{"formula": "BeP2", "sg": "C2/c", "xc": "a search for surface states (r2SCAN)", "remark": "may differ on a face or cut of like energy", "surface band gap (semilocal DFT) [eV]": 1.04}
{"formula": "fcc titanium", "xc": "r²SCAN", "density [g/cc]": 4.55, "cohesive energy [eV/atom]": 4.60, "electronic DOS g(EF) [per eV per atom]": 1.426, "observed": "Ti (P63/mmc): cohesive energy = 4.85 eV per atom (tabulated as surface binding energy, taken equal to cohesive energy); Ti (hex, P63/mmc): density = 4.51 g/cm³"}
{"formula": "perovskite SrBiO3", "xc": "r²SCAN", "high-frequency dielectric constant ε∞ (r2SCAN)": 6.43}
{"formula": "cubic LiCu2", "sg": "Fd-3m, #227", "case": "(311)-oriented surface", "xc": "r²SCAN", "vacuum work function [eV]": 3.89}
{"formula": "Be16SnSi15As32", "sg": "I-4", "xc": "r2SCANh", "computed fundamental gap including spin–orbit effects [eV]": 1.67, "density [g/cc]": 4.20, "E_hull (compound itself excluded from the hull) [meV per atom]": 4}
{"formula": "monoclinic Ga2AlAsTe3", "sg": "Cm, #8", "xc": "r2SCAN+rVV10", "heat of formation [eV/atom]": -0.43}
{"formula": "orthorhombic RbCu5S3", "sg": "Pmma, #51", "xc": "r2SCAN+rVV10", "net magnetic moment μ [μB/atom]": 0.00}
{"formula": "MgV2O6", "sg": "C2/m", "case": "(10-1) surface", "xc": "r²SCAN", "specific surface energy [J/m²]": 0.59}